DFT results

PBEsol run on Rb3K5Pd4S4Se4 [P1] finished: mixing energy relative to Rb2PdSSe and K2PdSSe in the Cm structure = 3.556 meV/atom